First-principles data

* Ba2ZrTiO6 (P4/mmm), -1.5% biaxial strain in the (001) plane: PBEsol (remark: doubtful) average electron effective mass 0.64 m₀
* ZrCoSb (No. 216), on the lattice of ZrCoBi: PBE average electron effective mass 1.82 m₀
* SiGe (Cm), +1.5% shear strain between [010] and [001]: PBEsol average electron effective mass 0.27 m₀
* Al2AsSb (P-4m2): mBJ average electron effective mass 0.22 m₀
* ScAlN2 (P4/mmm), +3% biaxial strain in the (100) plane: r2SCAN average electron effective mass 0.29 m₀
* NaCaP (No. 189): r2SCAN average electron effective mass 0.32 m₀
* SrPbHf2O6 (No. 25): mBJ (remark: doubtful) average electron effective mass 0.95 m₀
* CsInCl2 (Cmcm): PBEsol average electron effective mass 0.73 m₀
* MgCdSn2O6 (No. 146), +1% uniaxial strain along [1-100]: PBEsol average electron effective mass 0.22 m₀
* Cs2LiInCl6 (No. 123): revPBE+D3(BJ) average electron effective mass 0.63 m₀
* Cu2PbO2 (No. 15): SCAN average electron effective mass 0.41 m₀
* Ge2ZrTiO6 (No. 107): r2SCAN average electron effective mass 0.43 m₀
* Cs4BiNbBr12 (No. 166): r2SCAN (remark: doubtful) average electron effective mass 3.27 m₀
* GeSc2Se2Te2 (No. 119), +2% biaxial strain in the (001) plane, other dimensions held: PBEsol average electron effective mass 0.47 m₀
* NbVWO8 (No. 8): PBEsol average electron effective mass 0.74 m₀
* Na3LiI4 (P-43m): PBEsol average electron effective mass 0.35 m₀
* AlB5N4P2 (Cm): rev-vdW-DF2 average electron effective mass 0.99 m₀
* Cs2CdSe2O6 (No. 166), -0.75% biaxial strain in the (10-10) plane: PBE average electron effective mass 0.64 m₀
* Ca4P2O (No. 139), +2.25% biaxial strain in the (110) plane, other dimensions held: GLLB-SC average electron effective mass 0.35 m₀
* HfNiSi (No. 216): PBE average electron effective mass 0.63 m₀
* LuAlSi2O7 (No. 15): r2SCAN average electron effective mass 0.45 m₀
* Li2TlBiCl6 (No. 225): PBEsol average electron effective mass 1.06 m₀
* yttrium orthoferrite (No. 148): PBE+U (remark: doubtful) average electron effective mass 3.75 m₀
* gallium(II) sulfide (No. 166), +2.4% biaxial strain in the (0001) plane, other dimensions held: PBE+D3(BJ) average electron effective mass 0.17 m₀